Simulation summary

| Crystal | Space group | Case | Theory | Remark | Result | observed |
|---|---|---|---|---|---|---|
| Ti₂CN | R-3m | (10-10) face, 3.5 Å slab | r2SCAN | - | vacuum work function 3.13 eV | - |
| thenardite (sodium sulfate) | Fddd | - | PW91 | - | computed largest gap near E_F 5.324 eV; computed HOMO-LUMO gap 5.324 eV | - |
| IrSrBaO₄ | I4mm | - | PBEsol | - | cell volume per atom 14.3 Å3/atom | - |
| P-gold(I) bromide | - | free-standing 2D crystal, layer count 3 | PBE+D3(BJ) | - | energy of cleavage 0.31 J/m² | - |
| Y3C2I | P-3m1 | N substituting for C, 1 in 8 | PET-OMAD-S+D3(BJ) (machine-learned potential) | - | substitution energy E_sub -3.08 eV | - |
| YLa | P-6m2 | - | LDA | - | frequency of the lowest Γ-point optical mode (negative values denote imaginary frequencies) 49.99 cm-1 | - |
| lithium fluoride | Fm-3m | (001) face, 10.0 Å slab | rSCAN | - | IP 8.18 eV | LiF (Fm-3m): ionisation energy = 12 eV (photoemission threshold, Eg + Ea) |
| CdMg3SeTe2S | Pmm2 | - | PBEsol | - | ρ_calc 3.968 g/cm3; average nearest-neighbour interatomic distance 2.593 Å; unit-cell edge length a 4.356 Å; b-axis lattice constant 8.717 Å; c-axis length 6.078 Å; average distance from Te to its 4 nearest neighbors 2.760 Å | - |
| SnPb₄S₂Se₃ | R-3m | - | PBEsol | doubtful: it includes the strain energy of another functional's geometry | formation enthalpy -0.52 eV atom⁻¹ | - |
| Au₂Cu | C2/c | (001) face, 9.1 Å slab | PET-MAD-S 1.6 (machine-learned potential) | - | surface formation energy 1.00 J/m² | - |
| Rh₂Ir | P-3m1 | - | PBE | - | unit-cell edge length a 2.719 Å; c-axis length 6.671 Å; ρ_calc 15.48 g/cm3; average nearest-neighbour interatomic distance 2.715 Å; shortest interatomic distance 2.715 Å | - |
| GeScSbSe₄ | R3m | - | PBE+D3(BJ) | - | unit-cell edge length a 3.864 Å; c-axis length 38.31 Å; ρ_calc 5.583 g/cm3; average nearest-neighbour interatomic distance 2.672 Å; average interlayer distance d 12.77 Å | - |
| MoWS₄ | Pmma | free-standing 2D crystal, layer count 2 | PBE+D3(BJ) | - | average nearest-neighbour interatomic distance 2.403 Å; thickness excluding van der Waals radii 9.218 Å; average interlayer distance d 6.074 Å | - |
| Na6AuAgO4 | Cmmm | - | MACE-MPA-0 (machine-learned potential) | - | VRH shear modulus G 15.61 GPa; VRH-averaged elastic modulus E 40.97 GPa; highest phonon frequency at q = 0 for the cell used in the calculation 544.0 cm-1 | - |
| SiSn | R3m | Bi substituting for Sn (next to 4 Sn), 1 in 16 | r2SCAN | - | N(E) within ~0.4 eV of E_F 0.162 states/eV per atom | - |
| Fe₂TaSc | Fm-3m | (110) face, 8.6 Å slab | r2SCAN | doubtful | N(E) within ~0.2 eV of E_F 0.869 states/eV per atom | - |